Calculated properties

HfZr3Ni2Ge2Si2 in Cm, monoclinic (at 5 gigapascals) was studied in DFT (PBEsol), where its D(E) averaged from about 0.2 eV below to about 0.2 eV above E_F equals 0.564 states/eV per atom.
K4CuCl5 in R3m, rhombohedral was studied in vdW-DF-C09, where its calculated min. direct gap equals 1.421 eV.
Pt2Cu3 in I4/mmm, tetragonal was studied in SevenNet-0 (machine-learned potential), where its volume per atom equals 13.6 Å³/atom.
SrCuCrS3 in P21/m (spins up-up-down-down) was studied in HSE06 hybrid DFT (remark: doubtful: the k-mesh, or the interpolation on it, may be too coarse), where its ΔE relative to the FM-initialised state equals 64.63 meV per Cr atom.